Ca₂Ti₂SO₅ (Fmm2)
functional: r2SCAN+D3(BJ)
theoretical band gap: 2.7 eV

strontium copper germanide (SrCuGe) (P6₃/mmc)
functional: GGA-PBEsol
volume: 23 Å³ per atom

Ti₃Nb₂Al₂ intermetallic (R-3m)
functional: LDA
volume: 16 Å³ per atom

scandium palladium germanide (Sc₂Pd₂Ge₃) (P2₁/m), neutral germanium on the palladium site, 28-atom supercell, referenced to the pure elements
functional: HSE06
remark: doubtful: it includes the strain energy of another functional's geometry
formation energy: 2.1 eV

yttrium scandium gold germanide (YScAu₂Ge₂) (P3m1), silver-on-gold substitution (7-fold site), substitution level 1/8
functional: HSE06
remark: doubtful: the average over energy may be far from the value at the Fermi level itself, and can even change the other way
density of states within about 0.4 eV of the Fermi level: 0.274 states/eV per atom

palladium nickel antimonide (Pd₃NiSb₈) (R-3)
functional: PBEsol+DMFT
largest lasting moment of a d shell in the paramagnet: 0.027 μB
largest instantaneous moment of a d shell: 1.000 μB

Sc₅IrNi₄ intermetallic (P4/mmm)
functional: r²SCAN
lattice constant a: 3.157 Å
lattice constant c: 15.85 Å
density: 6.850 g/cm³
mean distance to the nearest neighbour: 2.733 Å
shortest distance between two atoms: 2.725 Å

Co₅Ga₆ intermetallic (C2/m), neutral cobalt on the gallium site (12-fold site), 33-atom supercell
functional: GGA-PBEsol
density of states within about 0.4 eV of the Fermi level: 0.642 states/eV per atom
spin polarisation near the Fermi level: -14.15 %
net spin moment of the cell: 2.749 μB
largest spin moment on one atom: 1.568 μB